O vacancy in the vicinity of the a-In2O3/a-HfO2 interface (5.4 Å into the amorphous HfO2 from interface 1, at a site bonded to 2 Hf) was studied in HISS (remark: one site in one model; one charge is only metastable; the same calculation in HSE06 missed its lab check), where its transition level above valence band of amorphous In2O3 (+1/0) equals 3.48 eV.